Relaxed structures from a DFT study of Zr(NMe2)4 adsorbed on GaN(0001), with NH2 on three in four of the top Ga atoms and NH3 on the rest

They can include metastable forms and reference structures, such as a clean host or a free molecule. Learned potentials proposed many of the starting structures, and made any amorphous part.

A slab (C8Ga48H60N64Zr), relaxed in r2SCAN+rVV10 with the first 57 atoms held:
181
Lattice="11.0056 0 0 -5.5028 9.5311 0 0 0 36" pbc="T T F"
H 1.828 0.011 5
H -0.904 1.588 5
H 1.828 3.165 5
H 7.331 3.188 5
H 4.598 4.766 5
H 7.33 6.342 5
H 1.827 6.365 5
H -0.904 7.942 5
H 1.828 9.52 5
N 7.339 0.003 6.02
N 4.586 1.588 5.954
N 10.085 1.588 6.02
N 1.836 3.18 6.02
N 7.339 3.174 6.02
N -0.917 4.766 5.954
N 4.582 4.766 6.02
N -3.667 6.357 6.02
N 1.836 6.351 6.02
N -0.921 7.942 6.02
N 4.586 7.943 5.954
N -3.667 9.528 6.02
Ga 3.708 0.068 6.603
Ga 0.917 1.588 6.64
Ga 6.341 1.589 6.604
Ga 3.708 3.109 6.603
Ga -1.795 3.245 6.604
Ga 0.839 4.766 6.603
Ga 6.42 4.766 6.64
Ga -1.795 6.286 6.603
Ga 3.708 6.422 6.603
Ga 0.917 7.943 6.64
Ga 6.342 7.943 6.603
Ga 3.708 9.463 6.604
N 3.668 0 8.56
N 9.171 0 8.56
N 0.917 1.589 8.56
N 6.42 1.589 8.56
N -1.834 3.177 8.56
N 3.668 3.177 8.56
N 0.917 4.766 8.56
N 6.42 4.766 8.56
N -1.834 6.354 8.56
N 3.668 6.354 8.56
N -4.586 7.943 8.56
N 0.917 7.943 8.56
Ga 1.834 0 9.198
Ga 7.337 0 9.198
Ga -0.917 1.589 9.198
Ga 4.586 1.589 9.198
Ga 1.834 3.177 9.198
Ga 7.337 3.177 9.198
Ga -0.917 4.766 9.198
Ga 4.586 4.766 9.198
Ga -3.668 6.354 9.198
Ga 1.834 6.354 9.198
Ga -0.917 7.943 9.198
Ga 4.586 7.943 9.198
N 1.834 0.003 11.145
N -0.914 1.587 11.137
N 4.584 1.588 11.145
N 1.829 3.172 11.136
N 7.336 3.185 11.137
N -0.921 4.769 11.146
N 4.591 4.766 11.136
N 1.831 6.361 11.136
N 7.333 6.355 11.144
N -0.916 7.941 11.144
N 4.585 7.945 11.147
N 1.828 9.529 11.137
Ga 9.163 0.006 11.782
Ga 0.915 1.588 11.804
Ga 6.426 1.594 11.778
Ga 3.663 3.184 11.776
Ga 9.17 3.17 11.782
Ga 0.921 4.767 11.774
Ga 6.42 4.768 11.805
Ga 3.665 6.349 11.777
Ga -1.841 6.36 11.793
Ga -4.583 7.946 11.792
Ga 0.915 7.945 11.803
Ga -1.834 9.527 11.791
N 9.154 0.007 13.725
N 0.915 1.585 13.742
N 6.429 1.602 13.717
N 3.659 3.188 13.714
N 9.174 3.165 13.723
N 0.923 4.768 13.71
N 6.42 4.77 13.745
N 3.662 6.346 13.716
N -1.847 6.359 13.749
N 0.914 7.945 13.742
N -4.588 7.952 13.744
N -1.825 9.526 13.744
Ga 4.59 1.605 14.281
Ga -0.911 4.763 14.281
Ga 4.568 7.942 14.285
Ga 1.846 0.01 14.402
Ga 7.32 0.005 14.395
Ga 10.092 1.578 14.4
Ga 1.828 3.181 14.388
Ga 7.343 3.188 14.394
Ga 4.583 4.765 14.395
Ga 1.833 6.355 14.391
Ga 7.318 6.358 14.413
Ga -0.908 7.933 14.412
N 7.174 0.112 16.303
N 1.931 0.171 16.295
N 10.091 1.422 16.319
N 4.642 1.705 16.271
N 1.726 3.193 16.303
N 7.476 3.263 16.308
N -0.878 4.647 16.265
N 4.601 4.672 16.31
N 1.88 6.406 16.304
N 7.123 6.405 16.319
N -0.845 7.779 16.326
N 4.45 7.931 16.279
H 4.674 2.711 16.532
H -1.741 4.15 16.546
H -0.032 4.1 16.516
H 3.556 7.469 16.536
H 5.493 1.205 16.584
H 1.832 2.208 16.563
H 5.398 5.245 16.6
H 0.99 6.833 16.581
H 4.475 8.913 16.598
H 8.057 0.421 16.699
H 3.793 1.282 16.65
H -0.095 1.895 16.691
H 9.318 1.966 16.697
H 7.334 2.328 16.686
H 2.552 3.632 16.701
H 6.695 3.792 16.684
H 3.801 5.175 16.688
H 1.811 5.46 16.673
H -0.826 5.562 16.719
H -3.66 7.315 16.707
H 5.236 7.394 16.656
H -1.758 7.531 16.693
H 1.533 8.725 16.713
H 1.034 0.158 16.768
H 7.654 5.712 16.835
H -0.562 8.631 16.801
H -2.94 9.098 16.808
H 2.393 1.247 18.591
H -2.062 3.946 18.677
H 0.505 4.334 18.683
H 2.294 7.285 18.696
H -4.45 8.644 18.83
H 2.851 8.955 18.794
H 4.083 1.241 19.108
C 3.09 0.853 19.344
H 7.928 5.253 19.285
C 2.307 8.168 19.339
C -2.133 4.727 19.447
N -1.017 5.644 19.404
N -2.411 8.936 19.363
C 0.252 4.956 19.554
C -3.736 8.415 19.637
H 1.075 5.675 19.677
H -3.714 7.324 19.745
N 0.967 8.597 19.669
H 6.849 1.149 19.76
Zr -0.861 7.648 19.859
H 2.899 7.942 20.241
H 2.781 1.276 20.314
C 6.503 0.319 20.398
H -2.197 4.215 20.42
H 0.262 4.298 20.438
H -4.154 8.827 20.568
H 5.508 0.593 20.769
H 7.168 0.268 21.273
N -1.23 7.55 21.893
H -1.924 9.528 22.049
H -0.633 5.55 22.135
C -0.973 6.399 22.73
C -1.689 8.67 22.683
H -2.601 8.419 23.246
H -1.878 6.084 23.274
H -0.937 8.994 23.421
H -0.201 6.607 23.489

A slab (C8Ga48H60N64Zr), relaxed in r2SCAN+rVV10 with the first 57 atoms held:
181
Lattice="11.0056 0 0 -5.5028 9.5311 0 0 0 36" pbc="T T F"
H 1.828 0.011 5
H -0.904 1.588 5
H 1.828 3.165 5
H 7.331 3.188 5
H 4.598 4.766 5
H 7.33 6.342 5
H 1.827 6.365 5
H -0.904 7.942 5
H 1.828 9.52 5
N 7.339 0.003 6.02
N 4.586 1.588 5.954
N 10.085 1.588 6.02
N 1.836 3.18 6.02
N 7.339 3.174 6.02
N -0.917 4.766 5.954
N 4.582 4.766 6.02
N -3.667 6.357 6.02
N 1.836 6.351 6.02
N -0.921 7.942 6.02
N 4.586 7.943 5.954
N -3.667 9.528 6.02
Ga 3.708 0.068 6.603
Ga 0.917 1.588 6.64
Ga 6.341 1.589 6.604
Ga 3.708 3.109 6.603
Ga -1.795 3.245 6.604
Ga 0.839 4.766 6.603
Ga 6.42 4.766 6.64
Ga -1.795 6.286 6.603
Ga 3.708 6.422 6.603
Ga 0.917 7.943 6.64
Ga 6.342 7.943 6.603
Ga 3.708 9.463 6.604
N 3.668 0 8.56
N 9.171 0 8.56
N 0.917 1.589 8.56
N 6.42 1.589 8.56
N -1.834 3.177 8.56
N 3.668 3.177 8.56
N 0.917 4.766 8.56
N 6.42 4.766 8.56
N -1.834 6.354 8.56
N 3.668 6.354 8.56
N -4.586 7.943 8.56
N 0.917 7.943 8.56
Ga 1.834 0 9.198
Ga 7.337 0 9.198
Ga -0.917 1.589 9.198
Ga 4.586 1.589 9.198
Ga 1.834 3.177 9.198
Ga 7.337 3.177 9.198
Ga -0.917 4.766 9.198
Ga 4.586 4.766 9.198
Ga -3.668 6.354 9.198
Ga 1.834 6.354 9.198
Ga -0.917 7.943 9.198
Ga 4.586 7.943 9.198
N 1.835 0.004 11.143
N -0.912 1.587 11.137
N 4.586 1.587 11.146
N 1.83 3.173 11.136
N 7.337 3.184 11.138
N -0.919 4.767 11.147
N 4.593 4.764 11.136
N 1.831 6.361 11.137
N 7.334 6.354 11.144
N -0.915 7.939 11.143
N 4.587 7.944 11.146
N 1.829 9.529 11.137
Ga 9.165 0.006 11.78
Ga 0.917 1.589 11.804
Ga 6.427 1.593 11.782
Ga 3.664 3.182 11.778
Ga 9.171 3.169 11.782
Ga 0.923 4.767 11.777
Ga 6.421 4.767 11.806
Ga 3.667 6.348 11.775
Ga -1.84 6.357 11.792
Ga -4.58 7.947 11.79
Ga 0.915 7.945 11.803
Ga -1.833 9.525 11.789
N 9.157 0.007 13.722
N 0.918 1.588 13.744
N 6.431 1.599 13.724
N 3.662 3.185 13.716
N 9.175 3.162 13.724
N 0.926 4.768 13.716
N 6.422 4.769 13.747
N 3.666 6.344 13.713
N -1.847 6.352 13.746
N 0.913 7.946 13.742
N -4.583 7.955 13.742
N -1.825 9.522 13.739
Ga 4.589 1.598 14.283
Ga -0.91 4.756 14.283
Ga 4.572 7.942 14.277
Ga 1.849 0.014 14.403
Ga 7.324 0.002 14.397
Ga -0.911 1.576 14.4
Ga 1.831 3.18 14.396
Ga 7.346 3.188 14.399
Ga 4.585 4.761 14.395
Ga 1.837 6.359 14.385
Ga 7.32 6.361 14.411
Ga -0.913 7.928 14.409
N 7.206 0.063 16.313
N 1.955 0.179 16.3
N 10.102 1.427 16.318
N 4.635 1.682 16.266
N 1.742 3.205 16.313
N 7.473 3.27 16.316
N -0.862 4.677 16.274
N 4.618 4.666 16.311
N 1.91 6.423 16.3
N 7.122 6.389 16.315
N -0.842 7.738 16.31
N 4.472 7.924 16.267
H 4.675 2.685 16.53
H -0.015 4.144 16.547
H 3.582 7.455 16.53
H 5.474 1.181 16.593
H 1.844 2.224 16.59
H -1.725 4.204 16.589
H 5.413 5.247 16.592
H -0.799 5.634 16.635
H 1.011 6.813 16.595
H 5.267 7.384 16.621
H 4.498 8.903 16.593
H 8.077 0.43 16.689
H 3.791 1.263 16.662
H -0.072 1.887 16.68
H 9.344 1.986 16.701
H 7.371 2.333 16.699
H 2.58 3.638 16.693
H 6.655 3.755 16.676
H 3.821 5.16 16.704
H 1.881 5.474 16.663
H -1.736 7.541 16.744
H 1.674 8.644 16.674
H 1.059 0.131 16.77
H 7.601 5.64 16.802
H -3.615 7.259 16.76
H -0.423 8.512 16.815
H -2.929 9.057 16.764
H 5.722 2.568 18.635
H 0.939 5.587 18.633
H 5.918 8.255 18.616
H 6.623 1.066 18.862
H 1.255 0.231 18.998
H 3.281 2.587 19.149
H 2.173 7.741 19.088
H -0.737 5.45 19.179
H 7.105 6.049 19.159
C 5.875 1.719 19.317
C -4.436 8.747 19.351
N 4.639 1.005 19.55
C 0.252 5.823 19.456
N -3.199 8.023 19.535
N 0.21 7.242 19.724
C 3.588 1.916 19.966
C -3.454 6.657 19.96
C 1.531 7.782 19.981
Zr -1.288 8.586 20.099
H 6.291 2.137 20.249
H 2.689 1.369 20.277
H 0.595 5.256 20.335
H -2.523 6.159 20.264
H -5.016 8.809 20.287
H 1.472 8.834 20.293
H 3.896 2.543 20.817
H 6.874 6.621 20.827
H 2.046 7.237 20.787
H -3.346 9.459 22.118
N -1.435 8.579 22.163
H 0.412 7.682 22.595
C -2.593 9.123 22.837
C -0.457 8.096 23.11
H 3.166 0.452 23.476
H -3.075 8.373 23.485
H -0.871 7.304 23.754
H -0.102 8.897 23.779

A slab (C8Ga48H60N64Zr), relaxed in r2SCAN+rVV10 with the first 57 atoms held:
181
Lattice="11.0056 0 0 -5.5028 9.5311 0 0 0 36" pbc="T T F"
H 1.828 0.011 5
H -0.904 1.588 5
H 1.828 3.165 5
H 7.331 3.188 5
H 4.598 4.766 5
H 7.33 6.342 5
H 1.827 6.365 5
H -0.904 7.942 5
H 1.828 9.52 5
N 7.339 0.003 6.02
N 4.586 1.588 5.954
N 10.085 1.588 6.02
N 1.836 3.18 6.02
N 7.339 3.174 6.02
N -0.917 4.766 5.954
N 4.582 4.766 6.02
N -3.667 6.357 6.02
N 1.836 6.351 6.02
N -0.921 7.942 6.02
N 4.586 7.943 5.954
N -3.667 9.528 6.02
Ga 3.708 0.068 6.603
Ga 0.917 1.588 6.64
Ga 6.341 1.589 6.604
Ga 3.708 3.109 6.603
Ga -1.795 3.245 6.604
Ga 0.839 4.766 6.603
Ga 6.42 4.766 6.64
Ga -1.795 6.286 6.603
Ga 3.708 6.422 6.603
Ga 0.917 7.943 6.64
Ga 6.342 7.943 6.603
Ga 3.708 9.463 6.604
N 3.668 0 8.56
N 9.171 0 8.56
N 0.917 1.589 8.56
N 6.42 1.589 8.56
N -1.834 3.177 8.56
N 3.668 3.177 8.56
N 0.917 4.766 8.56
N 6.42 4.766 8.56
N -1.834 6.354 8.56
N 3.668 6.354 8.56
N -4.586 7.943 8.56
N 0.917 7.943 8.56
Ga 1.834 0 9.198
Ga 7.337 0 9.198
Ga -0.917 1.589 9.198
Ga 4.586 1.589 9.198
Ga 1.834 3.177 9.198
Ga 7.337 3.177 9.198
Ga -0.917 4.766 9.198
Ga 4.586 4.766 9.198
Ga -3.668 6.354 9.198
Ga 1.834 6.354 9.198
Ga -0.917 7.943 9.198
Ga 4.586 7.943 9.198
N 1.836 0.004 11.142
N -0.912 1.586 11.138
N 4.586 1.586 11.147
N 1.83 3.171 11.137
N 7.338 3.182 11.138
N -0.919 4.765 11.146
N 4.592 4.764 11.136
N 1.831 6.36 11.137
N 7.334 6.353 11.144
N -0.915 7.94 11.143
N 4.587 7.944 11.146
N 1.83 9.527 11.138
Ga 9.165 0.004 11.782
Ga 0.917 1.587 11.806
Ga 6.428 1.591 11.781
Ga 3.665 3.181 11.777
Ga 9.171 3.168 11.784
Ga 0.923 4.766 11.777
Ga 6.421 4.765 11.803
Ga 3.667 6.347 11.776
Ga -1.839 6.356 11.79
Ga -4.581 7.947 11.787
Ga 0.916 7.943 11.805
Ga -1.834 9.524 11.791
N 9.158 0.005 13.724
N 0.917 1.585 13.746
N 6.434 1.596 13.722
N 3.662 3.183 13.715
N 9.174 3.161 13.727
N 0.926 4.766 13.715
N 6.421 4.766 13.742
N 3.666 6.343 13.714
N -1.844 6.351 13.743
N 0.913 7.944 13.745
N -4.583 7.957 13.737
N -1.828 9.52 13.744
Ga 4.592 1.596 14.279
Ga -0.91 4.755 14.284
Ga 4.575 7.94 14.278
Ga 1.845 0.011 14.412
Ga 7.325 0 14.399
Ga 10.094 1.575 14.402
Ga 1.831 3.178 14.392
Ga 7.345 3.187 14.399
Ga 4.585 4.76 14.394
Ga 1.836 6.355 14.389
Ga 7.319 6.361 14.397
Ga -0.914 7.925 14.412
N 7.213 0.067 16.318
N 1.962 0.159 16.315
N 10.102 1.424 16.32
N 4.654 1.681 16.261
N 1.738 3.194 16.307
N 7.467 3.261 16.318
N -0.856 4.679 16.28
N 4.616 4.661 16.311
N 1.917 6.402 16.301
N 7.122 6.371 16.292
N -0.818 7.754 16.315
N 4.494 7.922 16.271
H 4.688 2.685 16.523
H -0.01 4.139 16.546
H 3.611 7.444 16.534
H 5.497 1.183 16.588
H 1.846 2.212 16.581
H -1.72 4.211 16.597
H 5.408 5.244 16.593
H -0.786 5.635 16.641
H 1.034 6.817 16.612
H 5.3 7.39 16.617
H 4.508 8.901 16.597
H 8.089 0.428 16.689
H 3.813 1.256 16.658
H -0.066 1.873 16.68
H 9.351 1.992 16.705
H 7.383 2.317 16.689
H 2.572 3.63 16.693
H 6.64 3.726 16.683
H 3.816 5.156 16.697
H 1.868 5.455 16.665
H 7.569 5.577 16.738
H 1.674 8.651 16.687
H -2.905 9.025 16.742
H 1.076 0.088 16.804
H -3.54 7.197 16.767
H -1.687 7.559 16.8
H -0.387 8.549 16.778
H 3.723 2.727 18.627
H 2.703 7.289 18.63
H 2.502 1.473 18.845
H 7.177 5.67 18.844
H -2.094 5.355 18.928
H 6.151 2.099 18.988
H 0.988 5.477 18.951
H -4.624 8.015 18.971
H 2.311 8.935 19.142
C 3.403 1.905 19.284
N -2.638 7.349 19.334
N 4.441 0.91 19.431
C -2.906 5.925 19.385
C 2.233 7.883 19.425
N 0.85 7.498 19.603
C -3.823 8.094 19.724
C 5.702 1.521 19.811
C 0.725 6.072 19.838
H -3.603 9.165 19.825
Zr -0.945 8.437 19.904
H 6.439 0.758 20.101
H -0.305 5.806 20.115
H 3.138 2.365 20.25
H 2.815 7.729 20.347
H -3.036 5.566 20.419
H 5.588 2.194 20.674
H 1.37 5.737 20.665
H -4.238 7.752 20.684
H 2.913 0.401 21.926
N -1.06 8.486 21.967
H 0.451 7.096 22.399
C -1.997 9.356 22.644
C -0.269 7.735 22.914
H 4.019 0.547 23.297
H -2.7 8.792 23.277
H -0.895 7.092 23.553
H 0.297 8.398 23.587

A slab (C8Ga48H60N64Zr), relaxed in r2SCAN+rVV10 with the first 57 atoms held:
181
Lattice="11.0056 0 0 -5.5028 9.5311 0 0 0 36" pbc="T T F"
H 1.828 0.011 5
H -0.904 1.588 5
H 1.828 3.165 5
H 7.331 3.188 5
H 4.598 4.766 5
H 7.33 6.342 5
H 1.827 6.365 5
H -0.904 7.942 5
H 1.828 9.52 5
N 7.339 0.003 6.02
N 4.586 1.588 5.954
N 10.085 1.588 6.02
N 1.836 3.18 6.02
N 7.339 3.174 6.02
N -0.917 4.766 5.954
N 4.582 4.766 6.02
N -3.667 6.357 6.02
N 1.836 6.351 6.02
N -0.921 7.942 6.02
N 4.586 7.943 5.954
N -3.667 9.528 6.02
Ga 3.708 0.068 6.603
Ga 0.917 1.588 6.64
Ga 6.341 1.589 6.604
Ga 3.708 3.109 6.603
Ga -1.795 3.245 6.604
Ga 0.839 4.766 6.603
Ga 6.42 4.766 6.64
Ga -1.795 6.286 6.603
Ga 3.708 6.422 6.603
Ga 0.917 7.943 6.64
Ga 6.342 7.943 6.603
Ga 3.708 9.463 6.604
N 3.668 0 8.56
N 9.171 0 8.56
N 0.917 1.589 8.56
N 6.42 1.589 8.56
N -1.834 3.177 8.56
N 3.668 3.177 8.56
N 0.917 4.766 8.56
N 6.42 4.766 8.56
N -1.834 6.354 8.56
N 3.668 6.354 8.56
N -4.586 7.943 8.56
N 0.917 7.943 8.56
Ga 1.834 0 9.198
Ga 7.337 0 9.198
Ga -0.917 1.589 9.198
Ga 4.586 1.589 9.198
Ga 1.834 3.177 9.198
Ga 7.337 3.177 9.198
Ga -0.917 4.766 9.198
Ga 4.586 4.766 9.198
Ga -3.668 6.354 9.198
Ga 1.834 6.354 9.198
Ga -0.917 7.943 9.198
Ga 4.586 7.943 9.198
N 1.837 0.003 11.144
N -0.914 1.585 11.137
N 4.586 1.586 11.146
N 1.831 3.172 11.136
N 7.337 3.183 11.137
N -0.919 4.767 11.147
N 4.592 4.765 11.136
N 1.832 6.361 11.137
N 7.334 6.353 11.145
N -0.915 7.94 11.144
N 4.587 7.943 11.146
N 1.828 9.527 11.139
Ga 9.164 0.003 11.78
Ga 0.916 1.588 11.799
Ga 6.427 1.593 11.782
Ga 3.666 3.181 11.777
Ga 9.171 3.169 11.782
Ga 0.923 4.767 11.777
Ga 6.421 4.765 11.804
Ga 3.666 6.348 11.778
Ga -1.839 6.357 11.794
Ga -4.582 7.946 11.79
Ga 0.915 7.942 11.808
Ga -1.831 9.525 11.793
N 9.155 0.002 13.721
N 0.914 1.587 13.737
N 6.432 1.601 13.723
N 3.664 3.184 13.714
N 9.174 3.162 13.724
N 0.928 4.767 13.714
N 6.422 4.765 13.744
N 3.664 6.343 13.717
N -1.844 6.353 13.748
N 0.911 7.94 13.75
N -4.584 7.953 13.743
N -1.823 9.523 13.747
Ga 4.593 1.601 14.287
Ga -0.908 4.755 14.283
Ga 4.571 7.94 14.284
Ga 1.843 0.016 14.395
Ga 7.321 0 14.394
Ga 10.091 1.573 14.394
Ga 1.832 3.178 14.385
Ga 7.347 3.188 14.403
Ga 4.585 4.761 14.396
Ga 1.837 6.353 14.4
Ga 7.32 6.355 14.404
Ga -0.913 7.926 14.423
N 7.192 0.092 16.305
N 1.997 0.17 16.293
N 10.103 1.408 16.309
N 4.654 1.693 16.281
N 1.753 3.192 16.298
N 7.485 3.275 16.32
N -0.854 4.665 16.27
N 4.613 4.673 16.312
N 1.914 6.403 16.315
N 7.126 6.402 16.307
N -0.839 7.741 16.326
N 4.475 7.931 16.278
H 4.695 2.697 16.545
H -0.01 4.126 16.54
H 3.587 7.46 16.541
H 5.5 1.182 16.587
H 1.865 2.212 16.571
H -1.718 4.194 16.585
H 5.41 5.249 16.594
H 1.033 6.831 16.61
H 5.269 7.397 16.642
H 4.494 8.914 16.595
H 8.071 0.443 16.677
H 3.8 1.274 16.656
H -0.048 1.829 16.662
H 9.372 1.992 16.708
H 7.373 2.34 16.704
H 2.59 3.633 16.671
H 6.681 3.777 16.688
H 3.816 5.179 16.689
H 1.843 5.46 16.692
H -0.781 5.612 16.652
H -3.605 7.298 16.691
H 1.627 8.688 16.699
H -2.825 9.05 16.667
H 1.14 0.061 16.823
H 7.642 5.69 16.813
H -1.695 7.465 16.792
H -0.426 8.496 16.863
H 0.284 2.953 18.519
H -3.894 8.141 18.682
H 2.636 7.377 18.846
H 2.564 9.139 18.803
H -1.295 3.571 19.029
H 2.346 4.351 19.024
H -2.413 9.05 19.027
H 7.092 5.656 19.153
C -0.249 3.467 19.33
C -3.063 8.252 19.396
C 2.316 8.256 19.41
H 5.977 0.74 19.553
N 0.341 4.758 19.603
N -2.333 7.019 19.558
N 0.9 8.199 19.693
C 1.756 4.649 19.903
C -3.211 5.933 19.954
Zr -0.374 6.614 20.086
H -0.212 2.815 20.216
H -2.633 5.033 20.202
H 2.16 5.611 20.251
H 2.918 8.325 20.331
H -3.518 8.594 20.342
C 0.434 9.441 20.277
H -0.61 9.357 20.608
H 1.949 3.914 20.699
H 7.203 6.189 20.847
H 6.53 0.204 21.157
N -0.55 6.507 22.147
H -1.864 8.149 22.216
H 0.672 4.831 22.467
C -1.356 7.451 22.888
C 0.077 5.551 23.031
H -2.136 6.943 23.477
H -0.669 4.984 23.611
H -0.757 8.047 23.594
H 0.743 6.04 23.76
